Computed values

- InAl2N3 (P3m1, No. 156): LDA calculated direct band gap 1.353 eV
- WMoSe3Te (P3m1), -2.4% uniaxial strain along [0001]: GW (G0W0@PBE) calculated direct band gap 1.564 eV
- SnGe6C (P3m1, No. 156), +3% uniaxial deformation along [0001]: rev-vdW-DF2 near-Fermi-level density of states (DOS, window half-width ≈ 0.2 eV) 0.070 states/eV per atom
- CaZrPd4Bi2 (R-3m), at 8 GPa: r2SCAN near-Fermi-level density of states (DOS, window half-width ≈ 0.2 eV) 0.241 states/eV per atom